{"formula": "In-Ga-Zn oxide (amorphous, 3:2:1 metal atomic ratio)", "case": "In atom (bonded to 6 O; 3.39 Å from the defect) at interstitial H (charge -1; as H on metal; nearest metals Ga at 1.6 Å, Zn at 1.8 Å, Ga at 2.9 Å, Ga at 3.2 Å and In at 3.4 Å)", "xc": "r²SCAN", "remark": "not checked against measurements; a learned potential made the glass; usually not the lowest form at this charge; without the cell's charged background, about 0.2 eV higher per unit of positive charge; with the core hole its sign may differ", "initial-state indium 1s core-electron binding energy minus its mean value in the film without defects [eV]": 0.01, "ΔE_B(In 1s, initial state) with respect to the same site in the defect-free cell [eV]": -0.09}